First-principles data

compound; symmetry; case; functional; result
Pd3AuBi2Sb6(0001); R-3, rhombohedral; 7.4 Å film; r²SCAN; "average nearest-neighbor distance ⟨dNN⟩ 2.747 Å; film thickness measured between the outermost atomic centers 7.328 Å; minimum distance between any two atoms 2.684 Å"
MgTiIrAl(110); F-43m, cubic; 13.1 Å film; PBEsol; surface energy per unit area 1.9 J/m²